DFT results

Within r2SCAN, TiFe3Ni12 [P4/mmm] is found to have a ρλ along the worst axis of 26.1 ×10⁻¹⁶ Ω m² and a charge-current spin polarization Pj of 46 %.
AgCu7 [P-1] was studied in r2SCAN, where its imaginary dielectric function ε2 (interband only) at 3 eV equals 6.4 and its imaginary dielectric function ε2 (interband only) at 5 eV equals 6.4.